Computed values

When a neutral sulfur vacancy defect (site 5 of 5) in CdZn₅S₅Se (space group Cm, No. 8) (36-atom cell) is calculated with HSE06, the average nearest-neighbor outward relaxation at the defect site is -0.101 Å and the maximum host-atom displacement Δr_max is 0.766 Å.
We ran r2SCAN on a neutral zinc vacancy defect in Hg₂ZnO₃ (mercury zinc oxide) (space group Cmc2₁, No. 36) (36-atom cell) and found that its average nearest-neighbor outward relaxation at the defect site is 0.371 Å and its maximum host-atom displacement Δr_max is 1.044 Å.
We ran r2SCAN on neutral molybdenum on the chromium site in Mo₇Cr intermetallic (space group R3̄m, No. 166) (32-atom cell) and found that its average nearest-neighbor outward relaxation at the defect site is 0.027 Å and its maximum host-atom displacement Δr_max is 0.032 Å.
When a neutral iron vacancy defect in Sr₃ZrFe₂O₉ (strontium zirconium iron oxide) (space group P3̄m1, No. 164) (45-atom cell) is calculated with r2SCAN, the average nearest-neighbor outward relaxation at the defect site is 0.207 Å and the maximum host-atom displacement Δr_max is 0.257 Å.
When a neutral yttrium vacancy defect in Y₂RuNi intermetallic (space group Fm3̄m, No. 225) (32-atom cell) is calculated with r2SCAN, the average nearest-neighbor outward relaxation at the defect site is 0.092 Å and the maximum host-atom displacement Δr_max is 0.186 Å.
When a neutral arsenic vacancy defect (site 4 of 4) in InGa₅P₂As₄ (space group Cm, No. 8) (36-atom cell) is calculated with r2SCAN, the average nearest-neighbor outward relaxation at the defect site is -0.119 Å and the maximum host-atom displacement Δr_max is 0.487 Å.
When neutral phosphorus on the nitrogen site (site 1 of 2) in Ga₆N₂P₃As (space group P3m1, No. 156) (36-atom cell) is calculated with r2SCAN, the average nearest-neighbor outward relaxation at the defect site is 0.258 Å and the maximum host-atom displacement Δr_max is 0.321 Å.
When neutral selenium on the mercury site in spinel mercury chromium selenide (28-atom cell) is calculated with r2SCAN, the average nearest-neighbor outward relaxation at the defect site is 0.031 Å and the maximum host-atom displacement Δr_max is 0.074 Å.
When neutral titanium on the barium site in orthorhombic barium titanate (30-atom cell) is calculated with r2SCAN, the average nearest-neighbor outward relaxation at the defect site is -0.052 Å and the maximum host-atom displacement Δr_max is 0.282 Å.
When a neutral rhodium vacancy defect (next to 8 Rh and 4 Zn) in IrRh₆Zn intermetallic (space group P4/mmm, No. 123) (32-atom cell) is calculated with r2SCAN, the average nearest-neighbor outward relaxation at the defect site is -0.020 Å and the maximum host-atom displacement Δr_max is 0.055 Å.
When a neutral germanium vacancy defect (site 1 of 3) in Y₂Pt₃CuGe₄ (yttrium platinum copper germanide) (space group P4̄m2, No. 115) (30-atom cell) is calculated with r2SCAN, the average nearest-neighbor outward relaxation at the defect site is -0.056 Å and the maximum host-atom displacement Δr_max is 0.101 Å.
We ran r2SCAN on a neutral iron vacancy defect (site 2 of 3) in Ti₄Fe₃Pd intermetallic (space group P4/mmm, No. 123) (32-atom cell) (remark: doubtful) and found that its average nearest-neighbor outward relaxation at the defect site is -0.015 Å and its maximum host-atom displacement Δr_max is 0.029 Å.